DFT results

A neutral N vacancy (V_N) (next to 3 Sc and 3 Y) in YSc₂AlN₄ (R3̄m) (calculated in a cell of 32 atoms) was studied in DFT-r2SCAN, where its average nearest-neighbor outward relaxation at the defect site equals 0.056 Å and its maximum host-atom displacement Δr_max equals 0.075 Å. Within DFT-r2SCAN, a neutral Zr vacancy (V_Zr) in ScAgZrSe₄ (Imma) (calculated in a cell of 28 atoms) is found to have an average nearest-neighbor outward relaxation at the defect site of 0.019 Å and a maximum host-atom displacement Δr_max of 0.229 Å. Within DFT-r2SCAN, a neutral Sc-on-Al antisite (Sc_Al) (next to 3 Al, 12 Fe and 1 Sc) in ScFe₈Al₃ (P3m1) (calculated in a cell of 36 atoms) is found to have an average nearest-neighbor outward relaxation at the defect site of 0.029 Å and a maximum host-atom displacement Δr_max of 0.037 Å. Within DFT-r2SCAN, a neutral Cs vacancy (V_Cs) in CsInBr₃ (R3̄) (calculated in a cell of 30 atoms) is found to have an average nearest-neighbor outward relaxation at the defect site of 0.122 Å and a maximum host-atom displacement Δr_max of 0.416 Å. A neutral Au-on-Ni antisite in NiAuCu2Zn4 (R-3m) (32-atom cell) was studied in DFT-r2SCAN, where its average nearest-neighbor outward relaxation at the defect site equals 0.114 Å and its maximum host-atom displacement Δr_max equals 0.133 Å. A neutral Ti vacancy (V_Ti) in Sr₂TiCrO₆ (Fm3̄m) (calculated in a cell of 40 atoms) was studied in DFT-PBEsol, where its average nearest-neighbor outward relaxation at the defect site equals 0.199 Å and its maximum host-atom displacement Δr_max equals 0.279 Å. A neutral H vacancy (site 2 of 2) in BaH4O2Br2 (C2/c) (36-atom cell) was studied in DFT-HSE06, where its average nearest-neighbor outward relaxation at the defect site equals 0.733 Å and its maximum host-atom displacement Δr_max equals 0.751 Å. A neutral Al vacancy (V_Al) in PtPdAl (Pnma) (calculated in a cell of 24 atoms) was studied in DFT-r2SCAN, where its average nearest-neighbor outward relaxation at the defect site equals -0.017 Å and its maximum host-atom displacement Δr_max equals 0.063 Å.